Calculated properties

- α-cristobalite SiO₂(101) slab bearing 4.9 single silanols (≡Si-OH) per square nanometer of surface, band of the bend of OH bonded to Ge (one mode per cell) at the reacting site before the step Ge-O-H* + Hf(NMe2)4 → Ge-O-Hf(NMe2)3* + HNMe2 (earlier: GeCl4 binds at O-H and loses Cl as HCl, then H2O replaces the grafted group's Cl with OH, releasing HCl (three times)), slab model with a cell area of 1.6 nm²: DFT-PBEsol (remark: such values missed their lab check in r2SCAN+rVV10) harmonic wavenumber 1339 cm-1
- HfO₂(-111) (monoclinic, hydroxylated, terminal OH 2.3/nm², bridging OH 2.3/nm²), band of the bend of OH bonded to two Hf (the lower in wavenumber of 2 such; one mode per cell) at the reacting site before the step O-H* + AlMe3 → O-AlMe2* + CH4, slab model with a cell area of 1.3 nm²: r2SCAN+rVV10 (remark: such values missed their lab check in r2SCAN+rVV10) harmonic wavenumber 943 cm-1, harmonic wavenumber with D in place of H 686 cm-1